Simulation summary

With GGA-PBE, we obtain for rhombohedral SnSiGe2 [R3m] (+3% biaxial strain parallel to (0001), zero out-of-plane strain) an average nearest-neighbor distance of 2.529 angstrom, a minimum distance from Ge to its nearest neighbors of 2.435 angstrom and a maximum distance from Ge to its first-shell neighbors of 2.715 angstrom.